Computed values

Task: estimate the HSE06+D3 result for a sheet of PtSSe (Cm) (2 layers).
Answer: cleavage energy 0.37 J/m2

Task: estimate the r2SCAN result for indium at the cadmium position (InCd) (site 2 of 3) in ordered Cd<sub>0.5</sub>Zn<sub>0.5</sub>Te (C2) (sublattice concentration 1/9).
Answer: lattice constant a 6.330 Å, lattice constant b 19.18 Å, lattice constant c 6.352 Å, mean distance from the doped site to its 4 nearest neighbours 2.920 Å and change in volume per atom 1.119 %